DFT results

Q: What does r²SCAN+rVV10//rev-vdW-DF2 give for the reaction W((CH3)3CN)2(N(CH3)2)2(g) + 6 H2O2(g) → W(s) + 12 CO(g) + 21 H2(g) + 2 N2(g) (remark: this method missed its lab check, putting depositions too far uphill)?
A: The reaction energy without zero-point or thermal corrections is 7.44 eV, the reaction free energy at 200 °C with each gas at 1 bar is -15.37 eV, the reaction free energy at 300 °C with each gas at 1 bar is -19.09 eV and the reaction free energy at 400 °C with each gas at 1 bar is -22.84 eV.

Q: What does RPBE//rev-vdW-DF2 give for the reaction Cu(hfac)(cod)(g) + 4/3 (CH3)3CNH2(g) → Cu(s) + 11/8 cyclo[CHCHCHCHCHCHCHCH](g) + 4/3 CH3C(CH2)CH3(g) + 2 CO(g) + 2/3 N2(g) + 6 HF(g) (cod: 1,5-cyclooctadiene, hfac: hexafluoroacetylacetonate) (remark: this method missed its lab check, putting depositions too far uphill)?
A: The reaction energy without zero-point or thermal corrections is 1.89 eV, the reaction free energy at 200 °C with each gas at 1 bar is -5.57 eV, the reaction free energy at 300 °C with each gas at 1 bar is -6.98 eV and the reaction free energy at 400 °C with each gas at 1 bar is -8.38 eV.